crystal; case; method; remark; total Bader charge of the atoms that came from the gas (at the transition state) [e]; total Bader charge of the atoms that came from the gas (with the products adsorbed) [e]
amorphous SiO2 surface bearing 1.4 free OH groups per square nanometer; "etch step (*O)2SiF2 + H2O(g) → (*O)SiF2(OH) + *OH (H2O breaking the Si-O back bond; once the site has reacted with 1 HF), Si center, neighbors before reaction F (1.58 Å), F (1.58 Å), O (1.59 Å) and O (1.61 Å), scission of the 1.61 Å bond, 1.45 nm² cell"; r2SCAN+rVV10; "one patch of a glass that a learned potential made; one site of one small amorphous model; the surface is metastable, as it has a lower form; charges from the smooth valence density"; -0.07; -0.11